DFT results

crystal, symmetry, theory, bulk modulus [GPa]
Si10 Ta1 V2 W2, "I4/mmm, #139", PET-MAD-S 1.6 (machine-learned potential), 188
Ba1 Cu1 Ir1 Rh1, "R3m, #160", PET-OMat-S (machine-learned potential), 78
Nb2 V3 W3, "Cmmm, #65", HISS, 235
Ag1 Pt3 Ta1, "Cm, #8", DFT-PBEsol, 245
As1 Co1 Hf1 Zr1, "P21/m, #11", DFT-PBEsol, 159
Ni5 Pd3, "Cmmm, #65", EAM (force field), 147
Cd1 K2 S4 Sn1, "C2, #5", DFT-PBEsol, 23
Ba3SrCu2As2O2, Pm, DFT-r2SCAN, 54
Ti6MoCu, I4/mmm, DFT-PBEsol, 135
Co2Ni2IrAl5, C2/m, MACE-MPA-0 (machine-learned potential), 189
Ag2 La4 O1, "I4/mmm, #139", DFT-PBEsol, 65
ordered NaTaSe0.5S1.5, "P3m1, #156", PET-OMAD-S (machine-learned potential), 77
Ag1 S2 Y1, "P212121, #19", MACE-MPA-0 (machine-learned potential), 57
F1 P1 Ra1 Zn1, "P4/nmm, #129", HISS+SOC, 58
Br6 Fr2 Pd1, "Fm-3m, #225", DFT-PBEsol, 11
Cu2 Ni1 Rh1, "C2/m, #12", DFT-PBEsol, 213